r²SCAN+rVV10 predicts that a W atom (bonded to 6 F, and to Ru of the surface) of intact adsorbed WF6 on bare (0001)-oriented ruthenium surface (coverage 0.99 per nm²) has a min. W-F bond distance of 1.86 angstrom, a maximum bond distance r_max(W–F) of 2.14 angstrom, an adsorbate–surface W–Ru bond length of 2.42 angstrom and a height above the topmost non-hydrogen atom of the adsorbate-free surface of 2.3 angstrom. ωB97M-V//ωB97X-D3(BJ) predicts that gaseous Sn(iPr)(NMe2)2 (name: bis(dimethylamido)(isopropyl)tin) has a Sn 5p character of the excess-electron orbital in the relaxed anion of 37 %, a N 2p character of the excess-electron orbital in the relaxed anion of 21 %, a Sn 5s character of the excess-electron orbital in the relaxed anion of 16 %, a C 2p character of the excess-electron orbital in the relaxed anion of 14 %, a H 1s character of the excess-electron orbital in the relaxed anion of 8 % and a root-mean-square (RMS) radius of the orbital occupied by the extra electron in the geometry-optimized anion of 2.3 angstrom. LDA on r²SCAN+rVV10 geometries predicts that a vacuum-separated HfO2 (100) slab containing 6 cation planes and constructed from the antipolar orthorhombic structure (space group Pbca) (indexed on a 10.0 × 5.2 × 5.0 Å cell, at +1.5% biaxial strain, bare) (remark: not checked against measurements; it may have no barrier to the lower form; only metastable) has a surface energy σ (mean of both faces, relative to the equally strained crystal) of 2.1 J m⁻², an excess energy over the strain-free bulk monoclinic polymorph (P21/c) of 649.3 meV per cation and an absolute vacuum-level difference between the two surfaces of 0.00 eV. binary-encounter-Bethe (BEB) theory on Hartree-Fock orbitals with an ωB97M-V threshold gives gaseous Au(CO) (name: carbonylgold) (remark: not checked against measurements; Hartree-Fock's electronic state may differ from DFT's) an electron-impact total ionization cross section (TICS) at 50 eV of 7.76 Å², an electron-impact total ionization cross section (TICS) at 70 eV of 8.32 Å², an electron-impact total ionization cross section (TICS) at 100 eV of 8.30 Å², an electron-impact total ionization cross section (TICS) at 200 eV of 6.94 Å², an electron-impact total ionization cross section (TICS) at 500 eV of 4.29 Å² and an electron-impact total ionization cross section (TICS) at 1000 eV of 2.66 Å². PBEsol predicts that defect-pyrochlore SrTiO3 (stress-free) (remark: not checked against measurements; the defect-pyrochlore cell's phonons weren't tested) has an energy relative to perovskite of 1903.7 meV per formula unit. rev-vdW-DF2 predicts that the band of the antisymmetric Al-N stretch of NH bonded to three Al (mixed with the skeletal bend at NH bonded to three Al; one mode per cell) at the reacting site after the step N-H* + Hf(NEtMe)4 → N-Hf(NEtMe)3* + HNEtMe on AlN(10-10), with one NH2 on each top Al and one H on each top N (0.9 nm² cell) (remark: the product may have lower forms) has a ν̃_harm of 669 1/cm. HSE06 predicts that amorphous indium gallium zinc oxide (In:Ga:Zn = 1:3:6 in atomic ratio) with interstitial oxygen (at a site where it rests at charge 0 as a peroxide ion, with O bonded to Ga at 1.92 Å, Zn at 2.13 Å, Zn at 2.19 Å, and O bonded to Zn at 2.08 Å, Ga at 2.08 Å) (remark: a learned potential made the glass; not checked against measurements, and a related check on crystals missed; a single hole may be bound too weakly; one site in one model; a lower form of another sort isn't counted) has a (0/-) defect level below the bottom of the conduction band of 0.83 eV and a (0/-) defect level above the top of the valence band of 1.75 eV. binary-encounter-Bethe (BEB) theory on Hartree-Fock orbitals with an ωB97M-V threshold predicts that gaseous GaMe3 (name: trimethylgallium (TMGa)) (remark: not checked against measurements) has an electron-impact total ionization cross section (TICS) at 70 eV of 12.4 Å², an electron-impact total ionization cross section (TICS) at 100 eV of 12.0 Å², an electron-impact total ionization cross section (TICS) at 200 eV of 9.55 Å², an electron-impact total ionization cross section (TICS) at 500 eV of 5.73 Å² and an electron-impact total ionization cross section (TICS) at 1000 eV of 3.55 Å². r2SCAN predicts that O-site N in beta-gallium oxide (charge -1, at a 4-fold site of O, Cs symmetry, local vibrational mode: the only one, mainly a stretch of Ga-N) (remark: its lab check passed, but had no case like this; may lie within the host's longitudinal optical band) has a Δω_harm (¹⁴N → ¹⁵N at the defect N) of -19.9 1/cm and a ¹⁶O → ¹⁸O isotope shift of the harmonic frequency for a nearby O atom of -4.3 1/cm. r2SCAN predicts that an In atom (bonded to 5 O; 3.46 Å from the defect) at an O vacancy holding one H (charge +1; as H on metal; the missing O was bonded to 2 In and 1 Ga; nearest metals Ga at 1.8 Å, In at 2.3 Å, In at 2.7 Å, Zn at 3.2 Å and In at 3.5 Å) in low-density non-crystalline InGaZnO4 (mass density 4.75 g/cm³) (remark: such values missed their lab check, which had only other elements; a learned potential made the glass) has a ¹¹⁵In quadrupole coupling C_Q (eQV_zz/h) of -127 MHz and an asymmetry parameter η of the electric field gradient tensor of 0.69. r²SCAN+rVV10 predicts that a free-standing (100) film of 8 cation layers cut from rock salt (Fm-3m) GaN (bare) (remark: not checked against measurements; the k-mesh can miss a band edge) has an ionisation energy I (mean of top and bottom faces) of 4.82 eV, an electron affinity referenced to the mean vacuum level of the two surfaces of 4.23 eV and a calculated band-gap energy (counting any surface states) of 0.6 eV. harmonic transition-state theory on RPBE//rev-vdW-DF2 gives the reaction ZrCl2* → ZrCl* + Cl* on Si-terminated ZrSi2(021) (axes c < a < b) (remark: the barrier may be too low, as DFT didn't follow the whole path) a log10 k_fwd (s⁻¹) at 200 °C of 6.4, a log10 k_fwd (s⁻¹) at 300 °C of 7.5, a log10 k_fwd (s⁻¹) at 400 °C of 8.3 and a log10 of the reverse rate constant in s⁻¹ at 300 °C, per site at unit coverages of 7.6. a collision-limit estimate on ωB97M-V//PBE0-D3(BJ) predicts that the gas-phase reaction [GaCl2I]2 → 2 GaCl2I (remark: not checked against measurements) has a log10(k∞,max/s⁻¹) at 200 °C of 9.1, a log10(k∞,max/s⁻¹) at 300 °C of 10.9 and a log10(k∞,max/s⁻¹) at 400 °C of 12.1. LDA predicts that rutile TiO2 codoped with 1 Be_Ti and 2 Sb_Ti per 8 f.u. (lowest arrangement found, stress-free, space group P1, the ideal rutile cell's axes a ≤ b) (remark: not checked against measurements; the rutile cell is partly reconstructed; undoped rutile TiO2 comes out much too soft; includes local shifts around the defects) has a mean Ti polar displacement along the a axis of 0.065 angstrom, an average polar shift of Ti in the b direction of 0.044 angstrom and a mean polar displacement Δ_Ti along c of 0.059 angstrom. PBEsol on r²SCAN+rVV10 geometries predicts that substitutional Mg on the Al site at the 180° domain wall lying in the (21-30) plane of wurtzite AlN (an IDB* with a kink every 2½ cells, whose step moves those kinks, at +4% biaxial strain across the polar axis, charge -1, one defect per 83 Å² of wall) (remark: not checked against measurements; uncorrected for its images' field, which can attract the wall) has an activation energy for the domain wall to step through the defect (easier direction) of 0.471 eV, a barrier to the wall stepping through the defect in the less favorable direction of 0.475 eV, an overall activation energy for the domain wall to cross the defect, easier direction of 0.706 eV and an Ea for domain-wall motion past the defect (overall, hard direction) of 0.758 eV. r2SCAN predicts that substitutional N at the O site in a-InGaZnO with In:Ga:Zn = 4:2:3 (at an O site originally bonded to Zn at 2.08 Å, In at 2.11 Å, In at 2.18 Å, In at 2.21 Å) (remark: a learned potential made the glass; not checked against measurements, and a related check on crystals missed; one site in one model) has a reaction energy for filling the oxygen vacancy with ½N2 (charge state 0 → -1, Fermi level at the CBM, negative if favorable) of 0.75 eV and a reaction energy for filling the oxygen vacancy with ½N2 (charge state +2 → -1, Fermi level at the CBM, negative if favorable) of 1.25 eV. LDA predicts that (Mg, W)-codoped t-Hf0.5Zr0.5O2 (P42/nmc) with dopants on 3.12% and 3.12% of cation sites, respectively (stress-free, one quasi-random Hf15Zr15MgWO64 cell) (remark: not checked against measurements) has a smallest pseudocubic lattice constant of 5.014 angstrom, an intermediate axis length of the pseudocubic unit cell of 5.017 angstrom and a longest edge of the pseudocubic cell of 5.112 angstrom. ωB97X-D3(BJ) predicts that gaseous B2H6⁺ (doublet, cation of: diborane) has a boron–boron distance of 1.588 angstrom and a shortest B–H distance of 1.176 angstrom. r2SCAN gives Ge substituting for Ga, with H added, near the a-Al2O3/a-InGaZnO4 interface (2.2 Å into the amorphous InGaZnO4 from interface 1) (remark: one site in one model; shallow levels aren't counted) a stable charge q between the valence and conduction band edges of a-InGaZnO4 of 2 e. r²SCAN+rVV10 gives CHF3 adsorbate on non-crystalline SiO2 with an areal density of 4.1 Si-CH3 groups per nm² (coverage 0.69 per nm², intact) (remark: one small patch, and a learned potential made the glass) a surface deformation energy of 0.01 eV, a deformation energy of the adsorbate of 0.00 eV, an adsorbate-surface interaction energy relative to the deformed fragments of -0.42 eV, an Ec^nl contribution to E_ads of -0.21 eV, a ΔZPE of adsorption of 0.01 eV and a largest harmonic wavenumber of the adsorbed species of 3142 1/cm. r²SCAN+rVV10 gives a C atom (in CH; bonded to H, and to 3 Rh of the surface) of reacted CH2 (split into CH (on Rh) and H (on Rh)) on bare (111)-oriented rhodium surface (coverage 1.01 per nm²) (remark: other products may be lower) a C-H bond distance of 1.10 angstrom, a length of the shortest bond from carbon to surface rhodium of 1.95 angstrom, a longest C–Rh(surf) bond length of 1.97 angstrom and a height above the topmost non-hydrogen atom of the adsorbate-free surface of 1.2 angstrom. HSE06 on r²SCAN+rVV10 geometries gives w-GaN:B with B at 16.7% of cation sites ((0001) film at +3% biaxial strain, one quasi-random Ga40B8N48 cell) (remark: this method missed its lab check) a calculated band-gap energy (counting any defect levels) of 3.0 eV. ωB97X-D3(BJ) predicts that gaseous Ru(EtCp)(CO)⁺ (singlet, cation of: carbonyl(ethylcyclopentadienyl)ruthenium) has a Hirshfeld charge of the ruthenium atom of 0.50 e, a Hirshfeld charge on the EtCp ligand of 0.42 e and a Hirshfeld fragment charge of CO of 0.08 e. r²SCAN on r²SCAN+rVV10 geometries predicts that the reaction Si-N + H2S → Si-SH + H-N of one molecule with one Si-N bond in vitreous Si3N4 (lowest found in a search over such bonds) (remark: the same calculation in r2SCAN+rVV10 missed its lab check on reaction energies; a learned potential made the glass; the attacked bond doesn't fully break) has a reaction energy relative to the gas-phase molecule and the pristine glass (negative = exothermic) of 0.82 eV.